First-principles data

At the rev-vdW-DF2 level, Ir in place of one Ni atom 5.0 Å below the Ni/Si-terminated NiSi(010) surface (axes b < a < c) (remark: this method missed its lab check on pure metals) shows a substitution energy (Ir taken from solid Ir, Ni returned to ferromagnetic solid Ni) of -0.27 eV.

At the rev-vdW-DF2 level, a single H-for-Ta substitution 1.2 Å under the terminating Si plane of TaSi₂(101̄2) (H sits at the side of the vacancy, whose formation is included) (remark: this method missed its lab check on pure metals; metastable, as the impurity lies lower away from the site) shows a substitution energy (H taken from gaseous ½ H2, Ta returned to solid Ta) of 2.52 eV and a segregation energy (from the like site 4.2 Å deep, negative if this site is favored) of -1.42 eV.

According to rev-vdW-DF2, a single Ni dopant replacing a host atom 3.0 Å under the Mo(100) surface (remark: this method missed its lab check on pure metals) has a substitution energy (Ni taken from ferromagnetic solid Ni, Mo returned to solid Mo) of 0.90 eV.

According to RPBE on rescaled rev-vdW-DF2 geometries, Nb substituting for one Rh atom in the first layer of the Rh(111) surface (remark: the same calculation in rev-vdW-DF2 missed its lab check on pure metals) has a substitution energy (Nb taken from solid Nb, Rh returned to solid Rh) of -1.55 eV and a segregation energy (from the like site 4.3 Å deep, negative if this site is favored) of 0.30 eV.

According to RPBE on rescaled rev-vdW-DF2 geometries, Sc substituted for one Ta atom 0.9 Å beneath the N-terminated (101̄1) surface of ε-TaN (remark: the same calculation in rev-vdW-DF2 missed its lab check on pure metals) has a substitution energy (Sc taken from solid Sc, Ta returned to solid Ta) of -1.02 eV and a segregation energy (from the like site 3.3 Å deep, negative if this site is favored) of -0.65 eV.

According to rev-vdW-DF2, H substituting for one Ru atom in the first layer of the Ru(101̄0) surface (H sits at the side of the vacancy, whose formation is included) (remark: this method missed its lab check on pure metals; metastable, as the impurity lies lower away from the site) has a substitution energy (H taken from gaseous ½ H2, Ru returned to solid Ru) of 0.57 eV and a segregation energy (from the like site 4.6 Å deep, negative if this site is favored) of -1.99 eV.

According to RPBE on rescaled rev-vdW-DF2 geometries, Ni in place of one Si atom 1.9 Å below the Co/Si-terminated CoSi2(110) surface (Ni relaxes off the site) (remark: the same calculation in rev-vdW-DF2 missed its lab check on pure metals) has a substitution energy (Ni taken from ferromagnetic solid Ni, Si returned to solid Si) of 0.67 eV and a segregation energy (from the like site 3.8 Å deep, negative if this site is favored) of -0.23 eV.

According to RPBE on rescaled rev-vdW-DF2 geometries, Ni in place of one Ti atom 4.2 Å below the TiN(100) surface (remark: the same calculation in rev-vdW-DF2 missed its lab check on pure metals) has a substitution energy (Ni taken from ferromagnetic solid Ni, Ti returned to solid Ti) of 4.17 eV.

According to BEEF-vdW on rescaled rev-vdW-DF2 geometries, one gallium atom incorporated on the titanium sublattice of TiSi at 3.1 Å below the Si/Ti-terminated (210) face (axes b < c < a, Ga relaxes off the site) (remark: the same calculation in rev-vdW-DF2 missed its lab check on pure metals) has a substitution energy (Ga taken from gaseous GaH3 minus 3/2 H2, Ti returned to solid Ti) of 1.77 eV and a segregation energy (from the like site 5.1 Å deep, negative if this site is favored) of -0.45 eV.

According to BEEF-vdW on rescaled rev-vdW-DF2 geometries, one palladium atom replacing silicon 4.2 Å into CsCl-type RuSi from the (110) facet terminated by ruthenium and silicon (remark: the same calculation in rev-vdW-DF2 missed its lab check on pure metals) has a substitution energy (Pd taken from solid Pd, Si returned to solid Si) of 2.30 eV.

At the BEEF-vdW on rescaled rev-vdW-DF2 geometries level, Nb in place of one Al atom 4.2 Å below the Al/Ru-terminated RuAl(110) surface (remark: the same calculation in rev-vdW-DF2 missed its lab check on pure metals) shows a substitution energy (Nb taken from solid Nb, Al returned to solid Al) of -0.11 eV.

According to r2SCAN+rVV10 on rescaled rev-vdW-DF2 geometries, bromine replacing one titanium atom 2.8 Å below the C54 TiSi₂(131) surface terminated by silicon and titanium (axes a < b < c, Br relaxes off the site) (remark: the same calculation in rev-vdW-DF2 missed its lab check on pure metals; a host atom moved far off its site; metastable, as a structure with a displaced host atom lies over 1 eV lower) has a substitution energy (Br taken from gaseous HBr minus ½ H2, Ti returned to solid Ti) of 5.70 eV.

At the DFT-r2SCAN level, Ta on W's site in amorphous Ni55W45 (mean over sites) (remark: not checked against measurements; a learned potential made the glass; only 1 site gave a value) shows a substitution energy (against bulk Ta and bulk W) of -0.62 eV.

At the rev-vdW-DF2 level, H in place of one Pt atom 2.3 Å below the Pt(111) surface (H sits at the side of the vacancy, whose formation is included) (remark: this method missed its lab check on pure metals) shows a substitution energy (H taken from gaseous ½ H2, Pt returned to solid Pt) of 0.43 eV and a segregation energy (from the like site 4.6 Å deep, negative if this site is favored) of -0.25 eV.

At the DFT-r2SCAN level, Cu-site Mg in amorphous Cu₅₀Zr₅₀ (mean over sites) (remark: not checked against measurements; a learned potential made the glass) shows a substitution energy (against bulk Mg and bulk Cu) of 1.14 eV.

At the BEEF-vdW on rescaled rev-vdW-DF2 geometries level, one Sc atom replacing one Si atom 0.4 Å under the Si-terminated (101̄2) face of NbSi₂ (remark: the same calculation in rev-vdW-DF2 missed its lab check on pure metals) shows a substitution energy (Sc taken from solid Sc, Si returned to solid Si) of 0.12 eV and a segregation energy (from the like site 4.1 Å deep, negative if this site is favored) of -1.17 eV.

At the RPBE on rescaled rev-vdW-DF2 geometries level, a single Ga-for-Si substitution 2.1 Å under the terminating Sc plane of ScSi(010) (axes c < a < b) (remark: the same calculation in rev-vdW-DF2 missed its lab check on pure metals; run without spin, though it may be magnetic) shows a substitution energy (Ga taken from gaseous GaH3 minus 3/2 H2, Si returned to solid Si) of -0.85 eV and a segregation energy (from the like site 5.4 Å deep, negative if this site is favored) of -0.09 eV.

At the rev-vdW-DF2 level, Ir substituting for one Pd atom in the first layer of the Pd(111) surface (remark: this method missed its lab check on pure metals) shows a substitution energy (Ir taken from solid Ir, Pd returned to solid Pd) of 0.82 eV and a segregation energy (from the like site 4.5 Å deep, negative if this site is favored) of 0.46 eV.

At the PBEsol on r2SCAN geometries level, Cu-site P in amorphous Cu₅₀Ta₅₀ (mean over sites) (remark: not checked against measurements; a learned potential made the glass; only 2 sites gave a value) shows a substitution energy (against bulk P and bulk Cu) of -1.58 eV.

At the DFT-r2SCAN level, B on Hf's site in amorphous Hf41Si11N48 (mean over sites) (remark: not checked against measurements; a learned potential made the glass) shows a substitution energy (against bulk B and bulk Hf) of 3.04 eV.

At the r2SCAN+rVV10 on rescaled rev-vdW-DF2 geometries level, a single Pd dopant replacing a host atom 4.7 Å under the Al(111) surface (remark: the same calculation in rev-vdW-DF2 missed its lab check on pure metals) shows a substitution energy (Pd taken from solid Pd, Al returned to solid Al) of -1.44 eV.

At the RPBE on r2SCAN geometries level, Ta-site Sb in amorphous Ta₄₀W₃₅Si₂₅ (mean over sites) (remark: not checked against measurements; a learned potential made the glass; only 2 sites gave a value) shows a substitution energy (against bulk Sb and bulk Ta) of 2.18 eV.

According to RPBE on rescaled rev-vdW-DF2 geometries, substitutional Hf on the Si site 2.3 Å below the Mo/Si-terminated (110) surface of tetragonal MoSi₂ (remark: the same calculation in rev-vdW-DF2 missed its lab check on pure metals) has a substitution energy (Hf taken from solid Hf, Si returned to solid Si) of 1.44 eV and a segregation energy (from the like site 4.5 Å deep, negative if this site is favored) of -0.18 eV.

According to BEEF-vdW on rescaled rev-vdW-DF2 geometries, Pt in place of one Si atom 5.1 Å below the Si/Ti-terminated Ti5Si3(0001) surface (remark: the same calculation in rev-vdW-DF2 missed its lab check on pure metals) has a substitution energy (Pt taken from solid Pt, Si returned to solid Si) of 0.64 eV.

According to r2SCAN+rVV10 on rescaled rev-vdW-DF2 geometries, a single Sn-for-Zr substitution 4.3 Å under the terminating Si plane of ZrSi₂(021) (axes c < a < b) (remark: the same calculation in rev-vdW-DF2 missed its lab check on pure metals) has a substitution energy (Sn taken from solid α-Sn, Zr returned to solid Zr) of 5.62 eV.

According to r2SCAN+rVV10 on rescaled rev-vdW-DF2 geometries, Rh substituting for one Cu atom in the first layer of the Cu(111) surface (remark: the same calculation in rev-vdW-DF2 missed its lab check on pure metals) has a substitution energy (Rh taken from solid Rh, Cu returned to solid Cu) of 0.10 eV and a segregation energy (from the like site 4.1 Å deep, negative if this site is favored) of 0.20 eV.

According to rev-vdW-DF2, a single Pd-for-Ti substitution 4.0 Å under the terminating Al plane of Al₃Ti(110) (remark: this method missed its lab check on pure metals) has a substitution energy (Pd taken from solid Pd, Ti returned to solid Ti) of -0.09 eV.

According to RPBE on r2SCAN geometries, Ti on Ta's site in amorphous Ir45Ta55 (mean over sites) (remark: not checked against measurements; a learned potential made the glass; only 2 sites gave a value) has a substitution energy (against bulk Ti and bulk Ta) of -0.41 eV.

At the r2SCAN+rVV10 on rescaled rev-vdW-DF2 geometries level, a single Si-for-Ni substitution 4.3 Å under the terminating Al plane of NiAl(100) (remark: the same calculation in rev-vdW-DF2 missed its lab check on pure metals; the clean slab may be magnetic) shows a substitution energy (Si taken from solid Si, Ni returned to ferromagnetic solid Ni) of 2.34 eV.

At the rev-vdW-DF2 level, the Pd_Ti point defect 1.3 Å beneath the Al-terminated (110) surface of γ-TiAl (indices of the four-atom cell) (remark: this method missed its lab check on pure metals) shows a substitution energy (Pd taken from solid Pd, Ti returned to solid Ti) of -0.61 eV and a segregation energy (from the like site 4.2 Å deep, negative if this site is favored) of -0.21 eV.

At the RPBE on rescaled rev-vdW-DF2 geometries level, Nb in place of one Rh atom 3.3 Å below the Si-terminated MnP-type RhSi(011) surface (axes b < a < c) (remark: the same calculation in rev-vdW-DF2 missed its lab check on pure metals) shows a substitution energy (Nb taken from solid Nb, Rh returned to solid Rh) of 1.64 eV.

According to r2SCAN+rVV10 on rescaled rev-vdW-DF2 geometries, Ir in place of one Co atom 3.0 Å below the Co/Si-terminated CoSi(100) surface (remark: the same calculation in rev-vdW-DF2 missed its lab check on pure metals; the slab may have a lower magnetic state; the clean slab may be magnetic) has a substitution energy (Ir taken from solid Ir, Co returned to ferromagnetic solid Co) of 0.01 eV.